## cubic diamond (carbon), point defect Sn(C)
r2SCAN with HSE06 band edges results
remark: a further charge may be stable
only stable charge state: 0.00 e

## wurtzite GaN (P63mc), B on Ga's site
DD-RSH-CAM results
only stable charge state: 0.00 e

## alpha-germanium telluride (R3m, No. 160), point defect Be(Ge)
HSE06 results
remark: this method missed its lab check
only stable charge state: 0.00 e

## rhombohedral Sb2Te3 (R-3m), W on Sb's site
DD-RSH-CAM results
remark: this method missed its lab check
only stable charge state: 0.00 e

## ZnO (zinc oxide), point defect Cd(Zn)
r2SCAN with HSE06 band edges results
only stable charge state: 0.00 e

## GaAl7N8 (Cm), In on Ga's site, an ordered alloy
r2SCAN with HSE06 band edges results
only stable charge state: 0.00 e

## trigonal tellurium, point defect O(i)
DD-RSH-CAM results
remark: a further charge may be stable; a lower state may be missing; this method missed its lab check
only stable charge state: 0.00 e

## alpha-tin monoxide (P4/nmm, No. 129), point defect Ba(Sn)
HSE06 results
remark: this method missed its lab check
only stable charge state: 0.00 e

## Cu2O (Pn-3m), Li on Cu's site
r2SCAN with HSE06 band edges results
only stable charge state: 0.00 e

## CuAu-ordered GaAlAs2 (P-4m2, No. 115), point defect Gd(Al), alloy with ordered site occupancies
HSE06 results
only stable charge state: 0.00 e

## cubic Sc2O3 (Ia-3), interstitial Li
r2SCAN with HSE06 band edges results
remark: a lower state may be missing; the carriers may be the host's own; a further charge may be stable
only stable charge state: 1 e

## alpha-As2Te3 (C2/m), Y on As's site, on the 4i site with 3 Te neighbours at a mean 2.67 Å
r2SCAN+rVV10 with HSE06 band edges results
remark: a lower state may be missing; this method missed its lab check
only stable charge state: 0.00 e

## zinc-blende GaSb (F-43m), interstitial O
HSE06 results
remark: a lower state may be missing; a further charge may be stable; this method missed its lab check
only stable charge state: 0.00 e

## zinc-blende GeSi (F-43m), interstitial Pd
r2SCAN with HSE06 band edges results
remark: a lower state may be missing; a further charge may be stable
only stable charge state: 0.00 e

## cubic strontium titanate (Pm-3m, No. 221), point defect In(Ti)
r2SCAN with HSE06 band edges results
remark: a further charge may be stable; this method missed its lab check
only stable charge state: -1 e

## zinc-blende InP (F-43m), Ga on In's site
DD-RSH-CAM results
only stable charge state: 0.00 e

## rhombohedral barium titanate, point defect H(O)
r2SCAN with HSE06 band edges results
remark: a further charge may be stable; this method missed its lab check
only stable charge state: 1 e

## 3R-molybdenum disulfide, point defect C(i)
r2SCAN+rVV10 with HSE06 band edges results
remark: a lower state may be missing; a further charge may be stable
only stable charge state: 0.00 e

## zinc-blende aluminum phosphide (F-43m, No. 216), point defect B(Al)
HSE06 results
only stable charge state: 0.00 e

## InN (indium nitride), point defect Ga(In)
DD-RSH-CAM results
remark: this method missed its lab check
only stable charge state: 0.00 e

## InAs (indium arsenide), point defect P(As)
HSE06 results
remark: this method missed its lab check
only stable charge state: 0.00 e

## zinc-blende AlAs (F-43m), P on As's site
r2SCAN with HSE06 band edges results
only stable charge state: 0.00 e

## tungstenite (tungsten disulfide) (P63/mmc, No. 194), point defect Pd(i)
HSE06 results
remark: a lower state may be missing; a further charge may be stable; this method missed its lab check
only stable charge state: 0.00 e

## Si (silicon), point defect Ru(Si)
HSE06 results
remark: a further charge may be stable
only stable charge state: 0.00 e

## t-hafnium oxide, point defect Li(i)
DD-RSH-CAM results
remark: the carriers may be the host's own; a lower state may be missing; a further charge may be stable; this method missed its lab check
only stable charge state: 1 e

## zinc-blende CdS (F-43m), Zn on Cd's site
HSE06 results
only stable charge state: 0.00 e

## monoclinic arsenic triselenide, point defect B(As), site 4e (3 × Se, mean bond length 2.42 Å)
r2SCAN+rVV10 with HSE06 band edges results
remark: a further charge may be stable
only stable charge state: 0.00 e

## GeSi3 (P-4m2, No. 115), point defect Sn(Ge), alloy with ordered site occupancies
HSE06 results
remark: this method missed its lab check
only stable charge state: 0.00 e

## tetragonal lead titanate (P4mm, No. 99), point defect Si(Ti)
HSE06 results
remark: a further charge may be stable
only stable charge state: 0.00 e

## ZnTe (zinc telluride), point defect S(Te)
DD-RSH-CAM results
only stable charge state: 0.00 e

## AlSb (aluminum antimonide), point defect B(Al)
HSE06 results
only stable charge state: 0.00 e

## AlN (aluminum nitride), point defect B(Al)
HSE06 results
only stable charge state: 0.00 e